Compound  Symmetry  Method  Result
Y7CuS5  Cmcm, orthorhombic  r2SCAN  mean Bader basin volume (Y) 17.4 Å³; mean Bader basin volume (Cu) 36.0 Å³; mean Bader basin volume (S) 26.9 Å³
Ag2PbBiF8  P-1, triclinic  r2SCAN  mean Bader basin volume (Ag) 17.3 Å³; mean Bader basin volume (Pb) 20.5 Å³; mean Bader basin volume (Bi) 16.6 Å³; mean Bader basin volume (F) 14.0 Å³
ScTi3Co4  P4/mmm, tetragonal  r2SCAN  mean Bader basin volume (Sc) 9.9 Å³; mean Bader basin volume (Ti) 10.2 Å³; mean Bader basin volume (Co) 17.6 Å³
Y2Zn4Al3  Cmce, orthorhombic  r2SCAN  mean Bader basin volume (Y) 16.6 Å³; mean Bader basin volume (Zn) 21.4 Å³; mean Bader basin volume (Al) 15.5 Å³
BiSb5  Cc, monoclinic  r2SCAN+rVV10  mean Bader basin volume (Bi) 31.8 Å³; mean Bader basin volume (Sb) 31.6 Å³
W2Ru6B  Fm-3m, cubic  r2SCAN  mean Bader basin volume (W) 14.0 Å³; mean Bader basin volume (Ru) 14.4 Å³; mean Bader basin volume (B) 5.5 Å³
C2H8N2O7V2Zn2  P2_1, monoclinic  r2SCAN+U+rVV10  mean Bader basin volume (N) 12.2 Å³; mean Bader basin volume (H) 4.4 Å³; mean Bader basin volume (Zn) 10.2 Å³; mean Bader basin volume (V) 7.7 Å³; mean Bader basin volume (C) 7.5 Å³; mean Bader basin volume (O) 16.2 Å³
CaVTeO6  P-31c, trigonal  r2SCAN  mean Bader basin volume (Ca) 12.5 Å³; mean Bader basin volume (V) 6.9 Å³; mean Bader basin volume (Te) 8.6 Å³; mean Bader basin volume (O) 14.4 Å³
ZrCoIrIn  F-43m, cubic  r2SCAN  mean Bader basin volume (Zr) 12.8 Å³; mean Bader basin volume (Co) 14.3 Å³; mean Bader basin volume (Ir) 23.1 Å³; mean Bader basin volume (In) 16.0 Å³
Sm2NiMnO6  P21/c  r2SCAN+U  mean Bader basin volume (Sm) 14.5 Å³; mean Bader basin volume (Ni) 8.2 Å³; mean Bader basin volume (Mn) 6.5 Å³; mean Bader basin volume (O) 11.4 Å³
Y3NiSn7  Amm2, orthorhombic  r2SCAN  mean Bader basin volume (Y) 17.4 Å³; mean Bader basin volume (Ni) 16.1 Å³; mean Bader basin volume (Sn) 28.7 Å³
UTiNb2O10  Fddd  r2SCAN  mean Bader basin volume (U) 14.8 Å³; mean Bader basin volume (Ti) 6.7 Å³; mean Bader basin volume (Nb) 9.8 Å³; mean Bader basin volume (O) 15.0 Å³
SrFeOS  P21/m  r2SCAN  mean Bader basin volume (Sr) 17.6 Å³; mean Bader basin volume (Fe) 11.1 Å³; mean Bader basin volume (O) 13.7 Å³; mean Bader basin volume (S) 29.2 Å³
K2Am2Ti3O10  Fmm2, orthorhombic  r2SCAN  mean Bader basin volume (K) 18.7 Å³; mean Bader basin volume (Am) 17.1 Å³; mean Bader basin volume (Ti) 6.7 Å³; mean Bader basin volume (O) 12.9 Å³
LaCoAl  C2/m, monoclinic  r2SCAN  mean Bader basin volume (La) 22.8 Å³; mean Bader basin volume (Co) 20.8 Å³; mean Bader basin volume (Al) 16.9 Å³
Na4Np3TiS8  R-3m, rhombohedral  r2SCAN  mean Bader basin volume (Na) 9.4 Å³; mean Bader basin volume (Np) 20.5 Å³; mean Bader basin volume (Ti) 11.2 Å³; mean Bader basin volume (S) 31.6 Å³